A scandium dopant on a titanium site in TiRhAs (Pnma) (1 in every 8 substituted) was studied in PBEsol, where its ΔE_sub equals -0.58 eV.
A cobalt dopant on a copper site in Mg4La2PtCu (Amm2) (1 in every 4 substituted) was studied in HSE06 (remark: doubtful: it includes the strain energy of another functional's geometry), where its ΔE_sub equals 0.90 eV.
A bismuth dopant on a sulfur site (site 2 of 3) in monoclinic digallium trisulfide (1 in every 18 substituted) was studied in PET-OMat-S (machine-learned potential), where its ΔE_sub equals 2.02 eV.
N substituting for O in Ba2LaRuO6 (R-3) (1 in 18) was studied in SevenNet-0+D3(BJ) (machine-learned potential) (remark: not the ground state), where its ΔE_sub equals 3.71 eV.
An indium dopant on a silver site in SrMg4AgZn2 (R-3m) (1 in every 4 substituted) was studied in AM05 (remark: doubtful: it includes the strain energy of another functional's geometry), where its ΔE_sub equals 0.28 eV.
An aluminum dopant on a carbon site in rhombohedral barium carbodiimide (1 in every 12 substituted) was studied in AM05 (remark: doubtful: it includes the strain energy of another functional's geometry), where its ΔE_sub equals 3.59 eV.
An yttrium dopant on a titanium site in gamma-CuTi-type TiAg (1 in every 16 substituted) was studied in PBEsol, where its ΔE_sub equals 0.85 eV.
A mercury dopant on an aluminum site in In2AlAs3 (Cm) (1 in every 5 substituted) was studied in r2SCAN (remark: doubtful), where its ΔE_sub equals 2.05 eV.